alpha-quartz SiO₂ [P3₂21], Zr–H defect pair (Zr_Si–Hᵢ), charge 0, spin 1/2, about C1 symmetry, nucleus: O with 2 Si at 1.61 to 1.62 Å, 3.47 Å from the atom with the most spin; HSE (remark: this charge is never the stable one); net p-electron spin within the atom's projector augmented-wave sphere: 0.008 electrons